According to rev-vdW-DF2, the AlH3(N(CH3)3) adsorption complex on Al/Co-terminated CoAl(110) with 3.3 PF3/nm² pre-adsorbed (simulation cell of 0.91 nm² in the surface plane) has a shortest bond from adsorbate Al to surface Co of 2.32 Å, a shortest bond from adsorbate Al to surface Al of 2.56 Å, a shortest bond from adsorbate H to surface Co of 1.54 Å, a shortest bond from adsorbate H to surface Al of 1.89 Å, a Al-N bond length within the adsorbate of 2.00 Å and a C-N bond length within the adsorbate of 1.49 Å.